Computed values

At the PET-OMAD-S (machine-learned potential) level, tetragonal zirconium zinc antimonide (ZrZn2Sb) (I-4m2, #119) shows a lowest zone-centre optic mode frequency (negative when imaginary) of 71.10 cm⁻¹.
At the SevenNet-l3i5 (machine-learned potential) level, tetragonal titanium tantalum oxide (TiTaO4) (I-4m2, #119) shows a lowest zone-centre optic mode frequency (negative when imaginary) of 97.77 cm⁻¹.